{"compound": "Ti7As4", "space_group": "C2/m", "method": "r²SCAN", "mean Bader basin volume (Ti) [Å³]": 12.1, "mean Bader basin volume (As) [Å³]": 23.3}
{"compound": "Sr2NiSn2", "space_group": "C2/m", "method": "r²SCAN", "mean Bader basin volume (Sr) [Å³]": 21.2, "mean Bader basin volume (Ni) [Å³]": 21.9, "mean Bader basin volume (Sn) [Å³]": 37.9}
{"compound": "CaIn3", "space_group": "I4/mmm", "method": "r²SCAN", "mean Bader basin volume (Ca) [Å³]": 14.7, "mean Bader basin volume (In) [Å³]": 30.1}
{"compound": "niobium zinc nitride Nb6Zn6N", "space_group": "Fd-3m", "method": "r²SCAN", "mean Bader basin volume (Nb) [Å³]": 16.1, "mean Bader basin volume (Zn) [Å³]": 13.8, "mean Bader basin volume (N) [Å³]": 10.2}
{"compound": "LaYPdAu", "space_group": "Amm2", "method": "r²SCAN", "mean Bader basin volume (La) [Å³]": 22.6, "mean Bader basin volume (Y) [Å³]": 17.2, "mean Bader basin volume (Pd) [Å³]": 29.2, "mean Bader basin volume (Au) [Å³]": 30.8}
{"compound": "intermetallic Cu2AgAu2", "space_group": "P4/mbm", "method": "r²SCAN", "mean Bader basin volume (Cu) [Å³]": 11.2, "mean Bader basin volume (Ag) [Å³]": 17.1, "mean Bader basin volume (Au) [Å³]": 19.2}
{"compound": "intermetallic Ba2Pt6GaAl", "space_group": "R-3m", "method": "r²SCAN", "mean Bader basin volume (Ba) [Å³]": 25.9, "mean Bader basin volume (Pt) [Å³]": 24.7, "mean Bader basin volume (Ga) [Å³]": 12.2, "mean Bader basin volume (Al) [Å³]": 6.4}
{"compound": "intermetallic CoRh2Ga4", "space_group": "R-3m", "method": "r²SCAN", "mean Bader basin volume (Co) [Å³]": 11.6, "mean Bader basin volume (Rh) [Å³]": 18.3, "mean Bader basin volume (Ga) [Å³]": 13.1}
{"compound": "intermetallic ZrAuAl", "space_group": "P-6m2", "method": "r²SCAN", "mean Bader basin volume (Zr) [Å³]": 15.1, "mean Bader basin volume (Au) [Å³]": 28.9, "mean Bader basin volume (Al) [Å³]": 11.5}
{"compound": "Sr2Al2GeO7", "space_group": "P2_1", "method": "r²SCAN", "mean Bader basin volume (Sr) [Å³]": 17.1, "mean Bader basin volume (Al) [Å³]": 3.5, "mean Bader basin volume (Ge) [Å³]": 8.0, "mean Bader basin volume (O) [Å³]": 16.9}
{"compound": "Ba6Te3SeI2", "space_group": "C2/m", "method": "r²SCAN+rVV10", "mean Bader basin volume (Ba) [Å³]": 30.3, "mean Bader basin volume (Te) [Å³]": 54.3, "mean Bader basin volume (Se) [Å³]": 46.3, "mean Bader basin volume (I) [Å³]": 51.7}
{"compound": "intermetallic Ca2Au3Ga2", "space_group": "C2/m", "method": "r²SCAN", "mean Bader basin volume (Ca) [Å³]": 14.1, "mean Bader basin volume (Au) [Å³]": 26.3, "mean Bader basin volume (Ga) [Å³]": 19.5}
{"compound": "manganese platinum germanide MnPtGe", "space_group": "Pnma", "method": "r²SCAN", "mean Bader basin volume (Mn) [Å³]": 11.9, "mean Bader basin volume (Pt) [Å³]": 21.9, "mean Bader basin volume (Ge) [Å³]": 14.7}
{"compound": "HfZrO4 (HZO)", "space_group": "P-4m2", "method": "r²SCAN", "mean Bader basin volume (Hf) [Å³]": 9.8, "mean Bader basin volume (Zr) [Å³]": 9.8, "mean Bader basin volume (O) [Å³]": 11.9}
{"compound": "C9H3BrOS2", "space_group": "P-1", "method": "r²SCAN+rVV10", "mean Bader basin volume (C) [Å³]": 10.3, "mean Bader basin volume (H) [Å³]": 6.0, "mean Bader basin volume (O) [Å³]": 18.5, "mean Bader basin volume (S) [Å³]": 25.3, "mean Bader basin volume (Br) [Å³]": 34.4}
{"compound": "intermetallic Pd2CuSn", "space_group": "Pmma", "method": "r²SCAN", "mean Bader basin volume (Pd) [Å³]": 16.6, "mean Bader basin volume (Cu) [Å³]": 12.2, "mean Bader basin volume (Sn) [Å³]": 16.1}